First-principles data

* glassy InGaZnO₄, O atom (bonded to 1 In, 2 Ga and 1 Zn; 3.55 Å from the defect) at interstitial H (charge -1; as a hydroxyl; nearest metals Zn at 2.3 Å, Ga at 2.3 Å, In at 2.6 Å, Ga at 2.7 Å and Ga at 3.2 Å): LAK on r2SCAN geometries (remark: such values missed their lab check; a learned potential made the glass; it may ionize in a larger cell; metals trap two of the electrons, and in HSE06 such forms are almost never as stable as charge +1; includes a lasting rearrangement of the glass; the sign means little, as η is near 1) ¹⁷O C_Q 3.14 MHz